Calculated properties

| Formula | Method | Remark | Result |
|---|---|---|---|
| AlFe in contact with Al2O3 | r²SCAN | a learned potential made the glass | work function of the metal surface exposed by separating the interface 4.071 eV; unrelaxed work of separation 1.573 J/m^2 |
| cubic HfN(100) on tetragonal BaSrTi2O6(100) [perovskite (110)] | r2SCAN+rVV10 with HSE06 band edges | this method failed a lab check: a barrier's change between two metals on one substrate | electron injection barrier 0.01 eV; hole injection barrier 3.29 eV |
| AlN(000-1)/SnP3 interface | r²SCAN | - | interface energy E_int 1.64 J/m^2 |
| Nb0.9Hf0.1O2.45/single-layer MoS2 interface | dielectric-dependent PBE0 | a learned potential made the glass; this method failed its lab check | computed dielectric film band gap (Eg) 5.354 eV |